{"formula": "SnSiO₄", "sg": "P2", "case": "at 3 GPa", "xc": "DFT (PBEsol)", "direction-averaged hole mass mh (harmonic mean) [m₀]": 2.241}
{"formula": "Ti₃HfLa₄O₁₄", "sg": "R3̄m", "case": "biaxial ε∥ = -3.6%, (0001) plane", "xc": "DFT (PBE)", "direction-averaged hole mass mh (harmonic mean) [m₀]": 0.664, "elastic strain energy [meV per atom]": 37.97, "average in-plane stress (tensile positive) [GPa]": -13.07}
{"formula": "AlLiSe₂", "sg": "R3m", "xc": "LAK", "direction-averaged hole mass mh (harmonic mean) [m₀]": 0.804}
{"formula": "SnSSe", "sg": "Cm", "xc": "r²SCAN+D3(BJ)", "direction-averaged hole mass mh (harmonic mean) [m₀]": 0.452}